compound; space group; case; functional; remark; theoretical VBM–CBM gap [eV]; lab value
In3Al2Sb2As3; R3m; -; r2SCAN0+SOC; -; 0.85; -
In2GaAlN4; P-42m, tetragonal; -3% biaxial strain in the (001) plane, other dimensions held; DFT (r2SCAN); -; 1.41; -
cubic potassium metatantalate; -; -; DD-r2SCANH; -; 4.00; band gap 3.5 eV (n-type)
AlAgCu2; P2/m; on the lattice of NiAgCu2; hybrid DFT (HSE06); -; 0.00; -
GaBPSb; I212121, orthorhombic; -; M05-2X; doubtful: the k-points may have missed a band edge, or a crossing of bands; 2.75; -
LaNaOS; P4/nmm; -; DD-RSH-CAM+SOC; -; 4.88; -
Al3GaPAsSb2; Amm2, orthorhombic; -; hybrid DFT (HSE06); -; 1.01; -
titanite-type CaAlSiO4F; -; -; r2SCAN+D3(BJ)-ATM; -; 6.24; -
MoAuZn; P4mm, tetragonal; -; r2SCAN+SOC; -; 0.00; -
RuRh2Pt; I-4m2, tetragonal; +1.5% uniaxial strain along [001]; hybrid DFT (HSE06); -; 0.00; -
TaVSi2Sb2; P4mm, tetragonal; -; AM05; -; 0.00; -
RbAgS; P63/mmc; -; r2SCAN+D3(BJ); -; 0.70; -
AgCdAlS3; Cm, monoclinic; -; DD-r2SCANH; -; 2.56; -
RbFeSe2; C2/c, monoclinic; +1.6% biaxial strain in the (010) plane, other dimensions held; HSE12s; -; 2.38; -
Na2RuBr6; R-3; -; OFR2; -; 0.00; -
NaScS2; P-3m1, trigonal; -; WC+SOC; -; 1.55; -
lanthanum orthotantalate (LaTaO4); I41/a, tetragonal; -; DD-r2SCANH+SOC; -; 7.39; -
CsKSe; P42/mmc; on the lattice of CsKS; r2SCAN+rVV10; -; 1.88; -
cubic barium metastannate; Pm-3m, cubic; -; GW (G₀W₀@HSE06); -; 3.20; band gap 2.99 eV (cubic perovskite, single crystal, 298 K, indirect, melt-grown, undoped, optical absorption)
Mg4Sb2O; I4/mmm; on the lattice of Mg4Bi2O; WC; doubtful: the gap is so narrow that the bands may be crossed or inverted; 0.08; -
diindium pentatelluride (In2Te5); I4/m, tetragonal; -; hybrid DFT (HSE06); -; 1.68; -
ordered Sn0.5Ge0.5O; P4mm, tetragonal; -4.5% biaxial strain in the (001) plane; hybrid DFT (HSE06); -; 0.80; -
In5AlAs3Bi3; P3m1, trigonal; -; DFT (PBEsol); -; 0.00; -
KNaIn2I4; P2/m, monoclinic; -; DD-r2SCANH; -; 3.78; -
ordered CdSe0.5Te0.5; I-42d, tetragonal; -; r2SCANh; -; 1.53; -
Li3UO4; I4/mmm; +3% uniaxial strain along [100]; OFR2; -; 0.67; -
c-titanium disulphide; -; -; hybrid DFT (HSE06); -; 0.25; TiS2 (C6 (CdI2 type), P-3m1): optical gap 0.7 eV (298 K, near-stoichiometric, slightly Ti-rich)
Mg2Hg3STe4; R3m, rhombohedral; -; vdW-DF-cx; -; 0.00; -
Ba2CdB2O6; C2/m; +3% uniaxial strain along [010]; hybrid DFT (HSE06); -; 5.08; -
NbCoSi; P-62m; -; hybrid DFT (HSE06); -; 0.00; -
Sr2Ag4AlPbGe2; C2, monoclinic; -; hybrid DFT (HSE06); -; 0.00; -
IrCoGeSi; Pmn21; -; hybrid DFT (HSE06); -; 0.00; -